Calculated properties

With r2SCAN, we obtain for B₄P₃Sb (space group Amm2) (+1.5% uniaxial strain parallel to [100]) a largest B–ligand distance in the first coordination shell of 2.190 angstrom and a strain averaged over the two transverse directions of -0.182 %.
With PET-OMAD-S+D3(BJ) (machine-learned potential), we obtain for YPdAs (space group F4̄3m) a longitudinal sound velocity vl (polycrystalline) of 4.949 km s⁻¹, a transverse acoustic velocity vT in polycrystalline form of 2.506 km s⁻¹ and a Debye temperature from elastic wave velocities of 307.7 K.